α-cristobalite SiO2(101) with 4.9 single silanols per nm², band of the C-H stretch of CH bonded to two C and Ru (5 modes per cell) at the reacting site before the step O-Ru(C5H5)* + H2O + H2O → O-Ru(OH)* + CpH + H2O (earlier: RuCp2 binds at O-H and loses Cp as CpH), 1.6 nm² cell
functional: PBEsol
remark: not checked against measurements
infrared intensity (per cell, field normal to the surface): 4.4 km/mol